Calculated properties

Within r2SCAN on r2SCAN+rVV10 geometries, a Cl atom (bonded to Hf of the surface) of reacted HCl (split into Cl (on Hf) and H (on O)) on bare monoclinic HfO2(-111) (coverage 0.76 per nm²) (remark: other products may be lower) is found to have an initial-state Bader charge of Cl (no core hole) of -0.73 e, a QTAIM charge of Cl in the presence of the core hole, including the hole's charge of 0.03 e and a gain in QTAIM electron population of the adsorbate due to the core hole (exaggerates the charge transfer) of 0.25.